When gaseous MoO2(OMe) (name: methoxodioxomolybdenum) is calculated with ωB97M-V//ωB97X-D3(BJ), the proportion of Mo 4d character in the vertically ionised molecular orbital is 56 %, the proportion of O 2p character in the vertically ionised molecular orbital is 20 %, the proportion of Mo 5s character in the vertically ionised molecular orbital is 19 %, the proportion of the orbital losing an electron on vertical ionization that is not described by the free atoms' occupied shells is 6 % and the r.m.s. radius of the orbital that loses an electron on vertical ionisation is 1.4 Å.
We ran rev-vdW-DF2 on the CH3OH adsorbate on Ru(0001) precovered with ethylcyclopentadienyl at an areal density of 1.3 nm⁻² (in-plane cell area 1.59 nm²) (remark: this method missed its lab check on clean surfaces) and found that its binding energy to the surface (negative if bound) is -0.65 eV.
When an O atom (bonded to 1 In, 1 Ga and 2 Zn at 1.92 to 2.13 Å) in a-InGaZnO4 (non-defective cell, melt-quench realization 7) is calculated with r2SCAN with semicore states (remark: such values missed their lab check; a learned potential made the glass), the oxygen-17 quadrupolar coupling C_Q is 1.77 MHz.
We ran transition-state theory with Eckart tunneling on r2SCAN-D4//ωB97X-D3(BJ) on the gas-phase oxidative-addition pathway from RhH(CO)3 + NH3 to RhH2(NH2)(CO)3 (remark: the same calculation in ωB97M-V missed its lab check on rates; may be far slower at low pressure) and found that its log₁₀ of the second-order rate constant (cm³ molecule⁻¹ s⁻¹) in the infinite-pressure limit at 100 °C is -31.6, its log₁₀ of the second-order rate constant (cm³ molecule⁻¹ s⁻¹) in the infinite-pressure limit at 200 °C is -27.7, its log₁₀ of the second-order rate constant (cm³ molecule⁻¹ s⁻¹) in the infinite-pressure limit at 300 °C is -25.1 and its log₁₀ of the second-order rate constant (cm³ molecule⁻¹ s⁻¹) in the infinite-pressure limit at 400 °C is -23.2.
When gas-phase NH2⁺ formation via e⁻ + ReO(NH2) → ReO + NH2⁺ + 2e⁻ is calculated with B2GP-PLYP-D3(BJ)//ωB97X-D3(BJ) (remark: not checked against measurements; a ground state's spin is unsure; lacks the spin-orbit correction), the 0 K thermochemical threshold energy is 15.36 eV.
We ran ωB97M-V/SMD//B3LYP-D4 on the aqueous cleavage of the Si-O bond of Si(OH)3-OAl(OH)3⁻ (a cluster model of a silicate of Al) by HF2⁻ (3 further explicit waters, etchant at 1 mol/L, associative path) (remark: this method missed its lab check; continuum solvation is poor at so high a charge; includes the metal's uptake of water; the metal may hold too few waters; forms with a further bridge, which can be much lower, were left out) and found that its electronic energy ΔE of the product complex referenced to the free reactants is -62.7 kJ mol⁻¹.
We ran LAK on r2SCAN geometries on an O atom (bonded to 3 In and 1 Zn at 1.94 to 2.25 Å) in indium zinc oxide (amorphous, 1 In per 1 Zn) (non-defective cell, melt-quench realization 4) (remark: such values missed their lab check; a learned potential made the glass) and found that its oxygen-17 quadrupolar coupling C_Q is 1.72 MHz.
We ran PBEsol ΔSCF on r2SCAN+rVV10 geometries on a surface Ru atom (bonded to 6 Al and 4 Ru, and to Sn of the adsorbate; level with the adsorbate-free surface's top heavy atom) beside intact adsorbed SnCl4 on bare RuAl(110) (coverage 1.00 per nm²) (remark: its lab check passed, but had no case like this; partly dissociated, with a bond stretched by over 18%; its calibration, in a metal, may not carry over; at best metastable, as a reacted form is lower) and found that its ruthenium 3d5/2 electron binding energy below the Fermi level after calibration against a single experimental peak is 278.74 eV.
When the etch step (*Si)2(*SiF)SiF + HF(g) → (*Si)2SiF2 + *SiHF (HF breaking the Si-Si dimer bond) on Si(100) 2×1 with both atoms of every dimer bearing one F (surface area of 1.18 nm² per cell) is calculated with r2SCAN+rVV10, the product-state length of the new Si-F bond is 1.59 Å and the product-state length of the new Si-H bond is 1.48 Å.
We ran DFT-r2SCAN on chlorine at the Σ7 (321)[-111] symmetric tilt grain boundary in fcc iridium (on an Ir site at a distance of 1.0 Å from the grain boundary plane, 1 solute atom per 0.83 nm² of boundary) (remark: this method missed its lab check) and found that its energy change on moving the solute from a substitutional site in bulk Ir to the segregation site is -1.88 eV.
We ran DFT-HSE06 on Al on the Hf site (AlHf) in baddeleyite-type hafnium oxide (charge 0, spin 1/2, about C1 symmetry, nucleus: Al with 6 O at 1.85 to 2.10 Å, part of the defect, 2.1 Å from the atom with the most spin) (remark: a lower, rearranged state exists; the isotropic part lacks core polarization) and found that its isotropic component of the aluminum-27 hyperfine interaction is -15.0 MHz and its b(²⁷Al) = (A∥ − A_iso)/2 is 0.85 MHz.
Experimentally, PdBe5 (F-43m) has a = 5.98 Å (C15, ordered). When intermetallic PdBe5 [F-43m] is calculated with DFT-r2SCAN, the lattice constant a is 5.976 Å.
When the formation of NH* and OH* from NH2* and O* on the Si-terminated (011) facet of IrSi (unit cell with b < a < c) is calculated with harmonic transition-state theory on optB88-vdW//rev-vdW-DF2 (remark: the same calculation in rev-vdW-DF2 missed its lab check on barriers), the lg(k_rev/s⁻¹) at 300 °C, site-normalised, unit coverages is 12.9.
We ran HSE06 + one-dimensional multiphonon theory on Nb on the Si site (NbSi) in β-silicon nitride [P63/m] (total magnetization (μB): 1 for q = 0, 2 for q = -1) (remark: from an extrapolated curve; other routes probably dominate; such values missed their lab check badly, and real capture can be far faster) and found that its direct MPE electron capture cross section at 300 K (initial charge 0) is 2e-21 cm², its direct MPE electron capture cross section at 150 K (initial charge 0) is 1.3e-21 cm², its direct MPE electron capture cross section at 450 K (initial charge 0) is 3.7e-21 cm², its electron capture coefficient Cn at 300 K by direct multiphonon capture, initial charge state 0 is 2.7e-14 cm³/s and its thermal activation energy of σn near 300 K, electron capture at q = 0 is 0.03 eV.
We ran DFT-r2SCAN on an O atom (of a hydroxyl; neighbours Ga at 1.98 Å (which has 4 O), Zn at 2.07 Å (5 O), Zn at 2.10 Å (4 O); H at 0.975 Å; 0.97 Å from the defect) at interstitial H (charge -1; as a hydroxyl; nearest metals Ga at 2.4 Å, Zn at 2.5 Å, Zn at 2.6 Å, Zn at 2.7 Å and Ga at 2.9 Å) in amorphous phase of In-Ga-Zn-O with 1:3:6 cation stoichiometry (remark: not checked against measurements; a learned potential made the glass; metals trap two of the electrons, and in HSE06 such forms are almost never as stable as charge +1; includes a lasting rearrangement of the glass; without the cell's charged background, about 0.2 eV higher per unit of positive charge; with the core hole its sign may differ) and found that its initial-state contribution to the O 1s binding energy shift from the average over O atoms in the defect-free film is 1.49 eV and its ΔEB(O 1s, initial state) with respect to the same site in the defect-free cell is 1.29 eV.
We ran r2SCAN+rVV10 on Ta in place of Hf at the 180° domain wall on (010) in polar orthorhombic (Pca21) Hf0.5Zr0.5O2 (with the tetragonal pattern kept and the polar layers in register, cations ordered in planes that alternate along c, charge +1, defect at (0, 0, 0) of the non-polar parent's cell, one defect per 53 Å² of wall) (remark: not checked against measurements; uncorrected for its images' field, which can attract the wall) and found that its domain-wall binding energy of the defect (positive = bound) is 0.205 eV and its magnitude of ΔE between the domains on either side of the wall is 0.000 eV.
We ran r2SCAN+rVV10 on a surface Mo atom (bonded to 2 O and 10 Mo, and to Cl of the adsorbate; 1.0 Å below the adsorbate-free surface's top heavy atom) beside reacted AlCl3 (split into AlCl2 (on O) and Cl (on Mo)) on Mo(110) with half a monolayer of O adsorbed at three-fold hollows in a (2×1) pattern (adsorbate coverage of 0.89 per nm²) (remark: other products may be lower) and found that its distance from Mo to its nearest bonded O neighbour is 2.04 Å, its Mo-O bond length (max) is 2.20 Å, its smallest bonded Mo–Mo distance is 2.69 Å, its longest Mo–Mo bond length is 3.19 Å and its interatomic distance of the Mo-Cl bond (substrate to adsorbate) is 2.54 Å.
When the gas-phase dissociative ionization e⁻ + ZrCl4(OH2) → ZrCl4 + H2O⁺ + 2 e⁻ is calculated with PBE0-D3(BJ)//ωB97X-D3(BJ) (remark: not checked against measurements), the 0 K thermochemical threshold energy is 12.99 eV.
We ran DFT-PBEsol on wurtzite Al0.75Sc0.25N containing 2.08 at.% boron relative to total cations (zero stress, one Al35Sc12BN48 special quasirandom structure (SQS), single-domain) (remark: not checked against measurements) and found that its piezoelectric modulus e33 is 2.40 C/m², its piezoelectric modulus e31 is -0.75 C/m², its piezoelectric modulus e15 is -0.26 C/m² and its thin-film piezoelectric stress constant e31,f (clamped) is -2.14 C/m².
We ran B3LYP-D4/C-PCM on the second transition state in the aqueous cleavage of the Sn-O bond of Sn(OH)3-OSi(OH)3 (a cluster model of a silicate of Sn) by H2O2 (keeping its O-O bond) (3 further explicit waters, etchant at 1 mol/L, a path on which the metal first binds the new group; at this point: 2 H transfers) and found that its interatomic distance r(Sn-O) for the bond to the departing group is 2.154 Å and its imaginary frequency magnitude is 448 cm-1.
When gaseous NbOBr3⁺ (doublet, cation of: tribromooxoniobium) is calculated with ωB97X-D3(BJ), the zero-point energy is 0.162 eV, the lowest harmonic wavenumber ν̃_min is 40 cm-1 and the max. harmonic vib. freq. is 1124 cm-1.
We ran r2SCAN+rVV10 on the fluorinated MgO(111) surface (13.1 bridging F/nm²) after substitution of 6.6 O/nm² with 2 F per O (surface area of 0.92 nm² per cell) (remark: a rebuilt layer, which a real surface needn't reach; from a provisional projection) and found that its mean F–Mg pair ICOHP for added F located more than 0.6 Å below the topmost of its 4 bonded Mg is -1.03 eV and its average ICOBI-derived bond order between added F and its bonded Mg neighbors (4 in all, at least one more than 0.6 Å above it) is 0.08.
When the reaction CH2NH2* → CH2NH* + H* on Mo/N-terminated β-Mo2N(001) is calculated with harmonic transition-state theory on r2SCAN+rVV10//rev-vdW-DF2 (remark: the same calculation in rev-vdW-DF2 missed its lab check on barriers), the lg(k_rev/s⁻¹) at 300 °C, site-normalised, unit coverages is -1.2.
When a Ga atom (neighbours O at 1.78, 1.85 and 1.90 Å; H at 1.59 Å; nearest metal In at 3.08 Å; 1.59 Å from the defect) at an O vacancy holding one H (charge -1; as H on metal; the missing O was bonded to 2 In and 1 Ga; nearest metals Ga at 1.8 Å, In at 2.2 Å, In at 2.2 Å, Ga at 3.4 Å and In at 3.5 Å) in amorphous phase of In-Ga-Zn-O with 2:3:1 cation stoichiometry is calculated with LAK on r2SCAN geometries (remark: such values missed their lab check; a learned potential made the glass; it may ionize in a larger cell; metals trap two of the electrons, and in HSE06 such forms are almost never as stable as charge +1; includes a lasting rearrangement of the glass), the ⁷¹Ga quadrupolar coupling constant C_Q is -24.1 MHz and the quadrupolar asymmetry parameter ηQ is 0.59.
We ran DFT-HSE06 on the Ge_B–H_ad complex in free-standing monolayer h-BN (remark: such values missed their lab check) and found that its (+/0) thermodynamic transition level above the valence band edge is -0.50 eV, its defect level ε(+1/0) with respect to the vacuum level is -7.06 eV, its (0/-) thermodynamic transition level above the valence band edge is 5.76 eV and its defect level ε(0/-1) with respect to the vacuum level is -0.80 eV.
When a complex of vanadium on the Si site and antisite Si on the C sublattice in 4H-silicon carbide [P63mc] (4H polytype, charge +2, Cs symmetry, local vibrational mode: the 2nd highest of 5, mostly of atoms other than the defect's Si, in a phonon gap) is calculated with HSE06 at r2SCAN's lattice (remark: its lab check passed, but had no case like this), the vibrational frequency in the harmonic approximation is 713 cm-1.
When the gas-phase dissociative electron attachment e⁻ + SiCl(NMe2)2 → Si(NMe2)2 + Cl⁻ is calculated with ωB97M-V//ωB97X-D3(BJ) (remark: not checked against measurements), the 0 K thermochemical threshold energy is -0.78 eV.
We ran rev-vdW-DF2 on r2SCAN+rVV10 geometries on one Ar atom in amorphous hydrogenated silicon carbonitride (a-SiCN:H) containing 39 at.% hydrogen (Si36N22C28H54 model) (at the minimum-energy site of one simulation cell, centre 2.74 Å from the closest atom of the guest-free glass, closest contact Ar···H = 2.75 Å) (remark: not checked against measurements; the glass is a bond-switching model) and found that its E_sol (vs. free gas, < 0 if bound) is -0.21 eV.
When H loss from adsorbed SiH3Cl to give SiH2Cl* and H* on the Ni/Si termination of NiSi(111) in the presence of preadsorbed Si (2.6 atoms nm⁻²) (in-plane cell area 1.16 nm²) is calculated with optB88-vdW//rev-vdW-DF2 (remark: the same calculation in rev-vdW-DF2 missed its lab check on clean surfaces' barriers), the transition-state energy relative to the adsorbed reactant is 0.38 eV, the Ea,rev (from separately adsorbed products) is 1.06 eV and the transition-state energy referenced to the vapour-phase reactant is -0.03 eV.
When a Ga atom (bonded to 4 O; 3.86 Å from the defect) at interstitial H (charge -1; as a hydroxyl; nearest metals Ga at 2.4 Å, In at 2.5 Å, Ga at 3.0 Å, In at 3.3 Å and Ga at 3.3 Å) in amorphous In-Ga-Zn oxide (In:Ga:Zn = 1:2:1) is calculated with DFT-r2SCAN (remark: such values missed their lab check; a learned potential made the glass; metals trap two of the electrons, and in HSE06 such forms are almost never as stable as charge +1; includes a lasting rearrangement of the glass), the ⁷¹Ga quadrupolar coupling constant C_Q is 18.8 MHz and the quadrupolar asymmetry parameter ηQ is 0.45.
When the reaction [C4H7O]* + Ru(PhEt)(Et-chd) → [C4H7O]Ru(PhEt)* + Et-chd (Ru(PhEt)(Et-chd) = (1-ethyl-1,4-cyclohexadiene)(ethylbenzene)ruthenium) at a full inhibitor layer of butanal (bound by butanal → C4H7O* + ½ H2; 5.6 per nm²), less one molecule per cell, on bare TiN(100) (1.78 nm² cell) is calculated with optB88-vdW//r2SCAN+rVV10 (remark: not checked against measurements; the separated products may be too high), the E(separated products) − E(separated reactants) is 1.81 eV.
When the gas-phase reaction ZrCp2F2 → ZrCp2F + F is calculated with ωB97M-V//PBE0-D3(BJ) (remark: not checked against measurements), the BDE at 298 K is 578.2 kJ mol⁻¹, the ΔG (298 K, 1 bar) is 532 kJ mol⁻¹, the ΔG (500 K, 1 bar) is 501 kJ mol⁻¹ and the ΔG (700 K, 1 bar) is 470 kJ mol⁻¹.